Q: What does r2SCAN on HSE06 geometries give for Cl on O's site next to a vacancy of O in monoclinic ZrO2 (P21/c) (charge +2, spin 1/2, on the O site with 3 Zr at a mean 2.09 Å and the O site with 3 Zr at a mean 2.09 Å, about C1 symmetry, nucleus: O with 4 Zr at 2.08 to 2.33 Å, 5.63 Å from the atom with the most spin)?
A: The oxygen-17 quadrupole coupling constant (QCC) is 0.95 MHz and the net unpaired spin inside the atomic Voronoi polyhedron is 0.008 electrons.

Task: estimate the PBEsol on HSE06 geometries result for iridium substituting for titanium in rutile (titanium(IV) oxide) (charge +2, spin 3/2, about D2h symmetry, nucleus: O with 3 Ti at 1.93 to 2.00 Å, 3.5 Å from the atom with the most spin, mean of 4 alike) (remark: the sign means little, as η is near 1).
Answer: oxygen-17 quadrupole coupling constant (QCC) 0.81 MHz

Q: What does hybrid DFT (HSE06) give for a carbon–zinc defect pair ($\mathrm{C_{Al}}$–$\mathrm{Zn_{Al}}$) in α-aluminum(III) oxide (#167) (charge +2, spin 1, about C1 symmetry, nucleus: O with 4 Al at 1.88 to 2.05 Å, 4.48 Å from the atom with the most spin) (remark: the sign means little, as η is near 1)?
A: The oxygen-17 quadrupole coupling constant (QCC) is -1.25 MHz and the η is 0.90.

Q: What does r2SCAN on HSE06 geometries give for Zr on Y's site next to a vacancy of O in cubic Y2O3 (Ia-3) (charge 0, spin 1/2, on the Y site with 6 O at a mean 2.28 Å, about C1 symmetry, nucleus: O with 1 Zr at 2.14 Å and 3 Y at 2.24 to 2.30 Å, 2.14 Å from the atom with the most spin) (remark: the sign means little, as η is near 1)?
A: The oxygen-17 quadrupole coupling constant (QCC) is -1.32 MHz.

Task: estimate the PBEsol on HSE06 geometries result for a tungsten–vacancy defect pair ($\mathrm{W_{Hf}}$–$\mathrm{V_{Hf}}$) in baddeleyite-type hafnium(IV) oxide (charge -3, spin 1/2, about C1 symmetry, nucleus: O with 1 W at 1.85 Å and 1 Hf at 2.01 Å, 1.85 Å from the atom with the most spin) (remark: the sign means little, as η is near 1).
Answer: oxygen-17 quadrupole coupling constant (QCC) 2.27 MHz

Q: What does PBEsol on HSE06 geometries give for an aluminum–lithium defect pair ($\mathrm{Al_{Si}}$–$\mathrm{Li_{i}}$) in low quartz (silicon(IV) oxide) (charge -1, spin 1/2, about C1 symmetry, nucleus: O with 2 Si at 1.66 to 1.73 Å and 1 Li at 1.83 Å, 1.73 Å from the atom with the most spin) (remark: this charge is never the stable one; the sign means little, as η is near 1)?
A: The oxygen-17 quadrupole coupling constant (QCC) is 2.97 MHz.

Q: What does r2SCAN on HSE06 geometries give for titanium substituting for hafnium in HfSiO$_{4}$ (hafnium(IV) silicate) (#141) (charge -1, spin 1/2, about D2d symmetry, nucleus: O with 1 Si at 1.62 Å and 2 Hf at 2.12 to 2.25 Å, 4.05 Å from the atom with the most spin, mean of 8 alike) (remark: the sign means little, as η is near 1)?
A: The oxygen-17 quadrupole coupling constant (QCC) is -2.66 MHz.